Simulation summary

At the HSE06 level, the Cl_Se defect in 2H-WSe2 (2H phase, experimental lattice constants, charge state +1, C_3v symmetry) shows a mean separation of the defect's chlorine atom from 3 neighbouring tungsten atoms of 2.451 Å.